{"compound": "ScCuOS", "space_group": "P4/nmm", "system": "(101) surface, 9.9 Å film", "method": "r2SCAN", "remark": "doubtful: the cells may differ in a second way, such as a distortion that only some of them made, so their differences needn't come from the stated change", "calculated band-gap energy [eV]": 1.51}
{"compound": "epsilon-FeSi", "system": "Ag(Fe), 1 out of 32", "method": "optPBE-vdW", "net spin magnetic moment per cell [Bohr magnetons]": 2.988, "maximum spin magnetic moment on a single atom [Bohr magnetons]": 0.366}
{"compound": "ordered PtS1.5Se0.5", "space_group": "C2/m", "system": "2D sheet, 1L nanosheet", "method": "HSE06+D3", "ionization energy [eV]": 6.62}
{"compound": "Y2SiSe", "space_group": "P4/mmm", "system": "neutral B interstitial, 32-atom cell", "method": "PBEsol", "DOS within ~0.4 eV of EF [states/eV per atom]": 0.296}
{"compound": "indium zirconium selenide In2ZrSe3", "space_group": "P21/m", "system": "Sb(Se) (3-fold site), 1 out of 12", "method": "vdW-DF-cx", "remark": "doubtful: it includes the strain energy of another functional's geometry", "substitutional energy [eV]": 1.73}
{"compound": "Hf2PtS2SeTe3", "space_group": "Cm", "method": "PET-OMat-S (machine-learned potential)", "remark": "doubtful: it includes the strain energy of another functional's geometry", "alloy formation enthalpy from the Cm parent compounds Hf2PtS2Se4 and Hf2PtS2Te4 [meV/atom]": 37.99}
{"compound": "barium gold silicide BaAu3Si", "space_group": "I4mm", "system": "(100) facet, 4.7 Å thin film", "method": "HSE06", "work function [eV]": 3.26}
{"compound": "Mg2Zn3O5", "space_group": "C2", "method": "r2SCAN", "directionally averaged hole effective mass (harmonic mean) [m0]": 1.034, "Voigt–Reuss–Hill shear modulus [GPa]": 44.52, "E_VRH [GPa]": 120.7, "ν (Hill average)": 0.355, "speed of sound (longitudinal, polycrystalline) [km/s]": 6.593, "aggregate shear-wave velocity VS [km/s]": 3.122}